DFT results

layered hexagonal (held flat) ZnO with Mg on 66.7% of the cation sites, clamped to the wurtzite phase's (0001) plane at -1% biaxial strain, one quasi-random Mg32Zn16O48 cell by LDA (remark: not checked against measurements) => energy relative to the wurtzite film 199.6 meV per formula unit
trisilylamine adsorbed on hydroxylated monoclinic ZrO2(-111), with 4.5 bridging OH per nm², molecular adsorbate, areal density 0.75 nm⁻² by r2SCAN+rVV10 => net Bader charge on the adsorbate 0.17 e, vacuum level shift on adsorption 0.40 eV
polar orthorhombic (Pca21) Hf0.5Zr0.5O2 with Lu on 12.5% of the cation sites and Ta on 12.5% of the cation sites, stress-free, one quasi-random Hf12Zr12Lu4Ta4O64 cell, uniform polarization reversal through the tetragonal structure by r2SCAN+rVV10 (remark: not checked against measurements) => switching barrier 52.8 meV per formula unit, energy of the reversed state relative to the start, with the dopants left in place -2.3 meV per formula unit, spontaneous polarization (half the charge switched along c) 53.7 μC/cm²
CHC* on Ir(211), 1.09 nm² surface supercell by rev-vdW-DF2 => mean formation energy per adsorbate (0.9 per nm², against CH4(g) and H2(g)) 1.49 eV, mean formation energy per adsorbate (2.7 per nm², against CH4(g) and H2(g)) 1.51 eV, mean formation energy per adsorbate (3.7 per nm², against CH4(g) and H2(g)) 1.73 eV, mean formation energy per adsorbate (5.5 per nm², against CH4(g) and H2(g)) 2.04 eV, mean formation energy per adsorbate (6.4 per nm², against CH4(g) and H2(g)) 2.25 eV, mean formation energy per adsorbate (7.3 per nm², against CH4(g) and H2(g)) 2.42 eV